| formula | symmetry | case | functional | remark | result |
|---|---|---|---|---|---|
| the intermediate in the aqueous cleavage of the Ge-H bond of Ge(SiH3)3-H (a cluster model of SiGe) by F⁻ | - | 3 further explicit waters, etchant at 1 mol/L, direct path with no adduct; at this point: with the bond broken and a new group on the center | ωB97M-V/SMD//B3LYP-D4 | - | intrinsic atomic orbital charge on the central Ge 0.36 e; intrinsic atomic orbital charge on the leaving H -0.63 e |
| Ga single atom on pristine 1H-phase WSe2 monolayer, free-standing | - | - | RPBE on r2SCAN+rVV10 geometries | not checked against measurements | barrier to pass through the sheet from where it lands 3.87 eV |
| pair of neutral Sc and Lu atoms in vacuum | - | lowest electronic state found, the interaction energy over the bare nuclei's repulsion | scalar-relativistic r2SCAN | not checked against measurements | screening function (1.3 Å apart) 0.00212; screening function (1.4 Å apart) 0.00147; screening function (1.5 Å apart) 0.00102; screening function (1.6 Å apart) 0.000694; screening function (1.8 Å apart) 0.000287; screening function (2 Å apart) 8.49e-05 |
| stepped Mo(321) with one Mo atom at a depth of 0.7 Å replaced by Cu | - | - | BEEF-vdW on rescaled rev-vdW-DF2 geometries | the same calculation in rev-vdW-DF2 missed its lab check on pure metals | substitution energy (Cu taken from solid Cu, Mo returned to solid Mo) 0.19 eV; segregation energy (from the like site 4.0 Å deep, negative if this site is favored) -0.89 eV |
| otherwise hydrogen-terminated 4H-SiC(000-1) surface | - | reaction CH3* + H* → CH2* + H2(g) (elimination from an adsorbed fragment; the group's H leaves with the other site's H) at two neighbouring top atoms (C-CH3 and C-H), 0.98 nm² cell | transition-state theory on rev-vdW-DF2//r2SCAN+rVV10 | not checked against measurements | log10 of the rate constant of crossing the barrier in s⁻¹ (1100 °C) 1.5; log10 of the rate constant of crossing the barrier in s⁻¹ (1350 °C) 3.7; log10 of the rate constant of crossing the barrier in s⁻¹ (1600 °C) 5.3 |
| baddeleyite (ZrO2) | - | Ga_i diffusion, path: the lowest for long-range travel within one plane, charge +3 | PBEsol | a rival form or path lies close; not checked against measurements | migration volume (positive if pressure raises the barrier) 3.7 Å³; slope of the migration barrier with tensile biaxial strain in the (001) plane -114 meV/%; slope of the migration barrier with tensile strain under uniaxial stress along [100] 44 meV/% |
| quartz (SiO2) | P3221 | defect pair of a substitutional C impurity at the Si site and an O interstitial, charge -1, spin 1/2, about C1 symmetry, nucleus: O with 1 C at 1.32 Å and 1 Si at 1.84 Å, part of the defect, 2.17 Å from the atom with the most spin | HSE06 | this charge is never the stable one | isotropic ¹⁷O hyperfine coupling a -32.7 MHz; axial ¹⁷O hyperfine coupling b (A∥ = a + 2b) -28.3 MHz; quadrupole coupling eQVzz/h of ¹⁷O -10.0 MHz; field-gradient asymmetry η 0.38; net spin on the atom (in its Voronoi cell) 0.146 electrons; net s spin on the atom (in its PAW sphere) 0.005 electrons |
| w-AlN with 16.7% In on the cation sublattice, ordered as complete columns parallel to c | - | stress-free, Al40In8N48 cell | LDA | the same calculation in r2SCAN+rVV10 missed its lab check | optical permittivity perpendicular to c 4.88; optical permittivity along c 5.10 |
| Mo substituting for Si at the tetragonal MoSi2(110)/N-terminated TiN(111) coincidence interface | - | one antisite atom per 0.71 nm², matched at 4:9 surface cells, rotated by 0.1°, TiN strained by 0.9% and 0.6% | PBEsol | the same calculation in r2SCAN missed its lab check; an idealized interface, with no sites tried inside the TiN; the fracture surfaces are metastable | Rice-Wang change in the work of separation per antisite atom (negative if embrittling) (antisite atom on the MoSi2 fracture surface) -0.26 eV |
| slab model of the orthorhombic Pca21 HfO2 (011) surface (free-standing, 8 cation layers) | - | polar axis c, at -1.5% biaxial strain, bare, faces named by its polarization as cut | one-shot HSE06 on r2SCAN+rVV10 orbitals and geometries | not checked against measurements | energy of the equally strained crystal that it was cut from relative to the bulk monoclinic (P21/c) phase without strain 93.2 meV per cation |
| Ta/TaSi2(10-12) adlayer system with atomic Ta on the Si termination | - | 1.53 nm² cell | RPBE//rev-vdW-DF2 | not checked against measurements; the surface itself rearranges; may be far too high, as forms that rebuild the surface were set aside | mean formation energy per adsorbate (17.0 per nm², against Ta(s)) 0.31 eV; mean formation energy per adsorbate (17.7 per nm², against Ta(s)) 0.34 eV |
| Cl⁻ production by DEA to gas-phase SnCl2(OH)2 with SnCl(OH)2 as the neutral fragment | - | - | ωB97M-V//ωB97X-D3(BJ) | not checked against measurements | thermochemical threshold energy at 0 K 0.08 eV |
| polar orthorhombic (space group No. 29) ZrO2 co-substituted with Y (6.25% of cation sites) and Ti (3.12% of cation sites) plus compensating O-site vacancies (1.56% of O sites) | - | stress-free, one quasi-random Zr29Y2TiO63 cell, single domain, axis 1 the long one and 3 along the polarization as counted from fluorite | LDA | not checked against measurements; functionals disagree widely | piezoelectric constant e33 -1.52 C/m² |
| hexagonal Pd2Si | P-62m | bound H–vacancy pair, with the vacancy on the Pd site,, the lowest of the inequivalent Pd sites, H next to 2 Pd, including the vacancy's formation, H taken from H2 gas, removed Pd referred to the pure element | PBEsol on rescaled r2SCAN geometries | not checked against measurements | solution energy (without zero-point energy) 1.86 eV; solution energy (with zero-point energy from r2SCAN) 1.89 eV |
| tetragonal TiAl | P4/mmm | bound B–vacancy pair, with the vacancy on the Al site, | r2SCAN+rVV10 on rescaled r2SCAN geometries | not checked against measurements; run without spin, though r2SCAN would give the crystal moments | log10 of the vacancies per host atom needed to trap half of the B (100 °C) -22.2; log10 of the vacancies per host atom needed to trap half of the B (400 °C) -13.2; log10 of the vacancies per host atom needed to trap half of the B (800 °C) -9.1 |
| low-density a-InGaZnO4 (ρ = 4.75 g/cm³) | - | H atom (neighbours Zn at 1.71 Å (which has 3 O), Zn at 1.86 Å (3 O); nearest O at 2.61 and 2.64 Å) at an O vacancy holding two H (charge 0; as two H on metals; the missing O was bonded to 1 In and 3 Zn; nearest metals Zn at 1.9 Å, In at 2.0 Å, Zn at 2.1 Å, Zn at 2.9 Å and Zn at 3.1 Å) | HSE06 on r2SCAN geometries | such values missed their lab check, which had only other elements; a learned potential made the glass | quadrupole coupling C_Q of ²H 0.031 MHz; field-gradient asymmetry η 0.89 |
| wurtzite ZnO with Sc on 4.17% of the cation sites and compensating vacancies on 2.08% of the cation sites | - | stress-free, one quasi-random Zn45Sc2O48 cell | r2SCAN+rVV10 | not checked against measurements | static permittivity perpendicular to c (at fixed strain) 8.70; static permittivity along c (at fixed strain) 11.35 |
| reaction Ni(tmeda)Cl2* → Ni(CH3N(CH2)CH2CH2N(CH3)CH3)Cl2* + H* on Ni/Si-terminated NiSi(111) precovered with 2.6 Si per nm² | - | 1.54 nm² cell, tmeda: tetramethylethylenediamine | RPBE//rev-vdW-DF2 | an adsorbed state may be short-lived; may be bound too weakly, as this method favours another spin | activation barrier from the adsorbed reactant 1.91 eV |
| gas-phase reaction Al(CH3CH(CH2)CH3)2F → Al(CH3CH(CH2)CH3)(CH3)F + CH3CHCH2 | - | - | r2SCAN+rVV10//PBE0-D3(BJ) | not checked against measurements | reaction enthalpy at 298 K 79.7 kJ/mol |
| gas-phase dissociative ionization e⁻ + YCp → Y + Cp⁺ + 2 e⁻ | - | - | B2GP-PLYP-D3(BJ)//ωB97X-D3(BJ) | not checked against measurements; a ground state's spin is unsure; an atom's spin-orbit lowering may be too small | thermochemical threshold energy at 0 K 12.41 eV |
| polar orthorhombic (Pca21) ZrO2 with Y on 12.5% of the cation sites, Ce on 6.25% of the cation sites and compensating vacancies on 3.12% of the O sites | - | stress-free, one quasi-random Zr26Y4Ce2O62 cell, uniform polarization reversal through the tetragonal structure | r2SCAN+rVV10 | not checked against measurements; the polar phase is strongly distorted; includes an atom's hop to another site; the path passes a structure below both polar states | switching barrier 7.8 meV per formula unit |
| Mn5Si3-type Y5Si3 | - | r2SCAN structure | LAK + Boltzmann transport with a constant mean free path | not checked against measurements | transverse orbital magnetoresistance Δρ/ρ (averaged over three axes, with field times mean free path at 100 T nm) 2.0 %; transverse orbital magnetoresistance Δρ/ρ (averaged over three axes, with field times mean free path at 1000 T nm) 38 %; longitudinal orbital magnetoresistance Δρ/ρ (averaged over three axes, with field times mean free path at 100 T nm) 0.73 %; longitudinal orbital magnetoresistance Δρ/ρ (averaged over three axes, with field times mean free path at 1000 T nm) 10 % |
| sinoite (Si2N2O) | - | substitutional P impurity at the Si site, charge 0, spin 1/2, about C1 symmetry, nucleus: Si with 1 O at 1.63 Å and 3 N at 1.71 to 1.72 Å, 2.98 Å from the atom with the most spin | DD-PBE0 on HSE06 geometries | this charge is never the stable one; the isotropic part lacks core polarization | isotropic ²⁹Si hyperfine coupling a 6.63 MHz; axial ²⁹Si hyperfine coupling b (A∥ = a + 2b) -1.51 MHz |
| polar orthorhombic (Pca21) HfO2 with Sr on 3.12% of the cation sites and compensating vacancies on 1.56% of the O sites | - | (111) film at -1% biaxial strain, one quasi-random Hf31SrO63 cell | r2SCAN | not checked against measurements | lattice constant a 5.235 Å; lattice constant b 5.017 Å; lattice constant c 5.066 Å |